ωB97M-V//r²SCAN+rVV10 run on GeCl4 on the Si(100)-(2×1):Cl surface, one Cl on every dimer atom, coverage 0.85 per nm², intact (remark: not checked against measurements) finished: adsorption energy E_ads (negative = exothermic) = -0.34 eV
r²SCAN+rVV10//rev-vdW-DF2 run on reaction Mo((CH3)3CN)2(N(CH3)2)2(g) + 8 CH3OH(g) → Mo(s) + 2 HN(CH3)2(g) + 8 HCHO(g) + N2(g) + 8 CH4(g) (remark: this method missed its lab check, putting depositions too far uphill) finished: E_elec(products) − E_elec(reactants) = 4.87 eV, Gibbs free energy of reaction at 200 °C and 1 bar partial pressure of each gas = -3.08 eV, Gibbs free energy of reaction at 300 °C and 1 bar partial pressure of each gas = -4.47 eV, Gibbs free energy of reaction at 400 °C and 1 bar partial pressure of each gas = -5.84 eV
PBEsol run on GaN (wurtzite), Lu content 16.7% of cation sites, (0001) film at 0% biaxial strain, one quasi-random Ga40Lu8N48 cell (remark: not checked against measurements) finished: lattice parameter a = 3.269 Å, c-axis lattice parameter = 5.238 Å
r²SCAN-D4//PBE0-D3(BJ) run on gas-phase reaction SeClBr → SeCl + Br finished: bond dissociation enthalpy at 298 K = 205.3 kJ/mol